{"formula": "WB3 (tungsten triboride)", "sg": "C2/m", "xc": "r2SCAN meta-GGA", "volume per atom [Å3/atom]": 9.1}
{"formula": "LaSb2", "sg": "I4/mmm", "lab value": "LaSb2 (Cmce): band gap 0 eV (a metal, no gap)", "xc": "DFT (PBE)", "calculated band gap [eV]": 0.00}